DFT-LDA gives GeGa2O4 (Ama2) (+2% biaxial strain in the (010) plane, other dimensions held) a theoretical smallest direct gap of 3.228 eV. PBEsol0 predicts that ordered Ga<sub>0.5</sub>Al<sub>0.5</sub>As<sub>0.5</sub>Sb<sub>0.5</sub> (#160) (applied [11-20]–[0001] shear of +4.5%) has a theoretical smallest direct gap of 1.075 eV, an energy relative to the unstrained cell of 5.582 meV/atom and a shear stress of 1.571 GPa. evGW0@r²SCAN predicts that Cs2H2FBr3 (Fmm2) has a theoretical smallest direct gap of 7.120 eV. HSE predicts that ScYO<sub>3</sub> (#148) has a theoretical smallest direct gap of 6.315 eV.